Computed values

According to DFT (r2SCAN), monoclinic intermetallic Ti5Cu2Ga5 [C2/m, monoclinic] has an elastic tensor component C46 of 0.1 GPa.
According to DFT (r2SCAN), orthorhombic intermetallic HfTi2Ir2In3 [Amm2, orthorhombic] has an elastic tensor component C11 of 240 GPa, an elastic tensor component C12 of 89.3 GPa, an elastic tensor component C13 of 86.4 GPa, an elastic tensor component C22 of 247 GPa, an elastic tensor component C23 of 125 GPa and an elastic tensor component C33 of 236 GPa.
At the r²SCAN+U level, triclinic Sr16V8O31 (strontium vanadium oxide) [P1, triclinic] shows an elastic tensor component C24 of -3.1 GPa, an elastic tensor component C25 of 0.5 GPa, an elastic tensor component C26 of 1.8 GPa, an elastic tensor component C34 of -4.7 GPa, an elastic tensor component C35 of 0.8 GPa and an elastic tensor component C36 of -0.4 GPa.
At the DFT (r2SCAN) level, LaCu6Zn6 [Immm] shows an elastic tensor component C11 of 200 GPa, an elastic tensor component C12 of 67.4 GPa, an elastic tensor component C13 of 72.0 GPa, an elastic tensor component C22 of 190 GPa, an elastic tensor component C23 of 63.9 GPa and an elastic tensor component C33 of 180 GPa.
At the DFT (r2SCAN) level, orthorhombic PbPdP2O7 [Pnma, orthorhombic] shows an elastic tensor component C44 of 22.5 GPa, an elastic tensor component C55 of 41.7 GPa and an elastic tensor component C66 of 20.6 GPa.
According to r²SCAN+rVV10, monoclinic C3H4N6O [P2_1/c, monoclinic] has an elastic tensor component C46 of 0.2 GPa.
According to DFT (r2SCAN), hexagonal PbTaS2 (lead tantalum sulfide) [P6_3/mmc, hexagonal] has an elastic tensor component C11 of 168 GPa, an elastic tensor component C12 of 54.5 GPa, an elastic tensor component C13 of 20.0 GPa, an elastic tensor component C33 of 176 GPa and an elastic tensor component C44 of 6.8 GPa.
At the r²SCAN+rVV10 level, orthorhombic Y4BTe3 [Cmmm, orthorhombic] shows an elastic tensor component C11 of 119 GPa, an elastic tensor component C12 of 38.6 GPa, an elastic tensor component C13 of 56.5 GPa, an elastic tensor component C22 of 126 GPa, an elastic tensor component C23 of 25.5 GPa and an elastic tensor component C33 of 130 GPa.
According to DFT (r2SCAN), orthorhombic CaP6N12H4 [Cmce, orthorhombic] has an elastic tensor component C44 of 63.9 GPa, an elastic tensor component C55 of 60.6 GPa and an elastic tensor component C66 of 94.4 GPa.
According to DFT (r2SCAN), orthorhombic intermetallic Y4PtAl3 [Pmm2, orthorhombic] has an elastic tensor component C11 of 76.1 GPa, an elastic tensor component C12 of 56.3 GPa, an elastic tensor component C13 of 56.1 GPa, an elastic tensor component C22 of 122 GPa, an elastic tensor component C23 of 51.9 GPa and an elastic tensor component C33 of 127 GPa.
At the r²SCAN+U level, triclinic Sr6YMn(BO3)6 [P-1, triclinic] shows an elastic tensor component C24 of 9.5 GPa, an elastic tensor component C25 of 7.2 GPa, an elastic tensor component C26 of 0.6 GPa, an elastic tensor component C34 of 7.6 GPa, an elastic tensor component C35 of 16.1 GPa and an elastic tensor component C36 of 3.8 GPa.
According to DFT (r2SCAN), monoclinic CoFe2Se4 (cobalt iron selenide) [Cm, monoclinic] has an elastic tensor component C11 of 110 GPa, an elastic tensor component C12 of 41.1 GPa, an elastic tensor component C13 of 39.2 GPa, an elastic tensor component C22 of 117 GPa, an elastic tensor component C23 of 37.6 GPa and an elastic tensor component C33 of 132 GPa.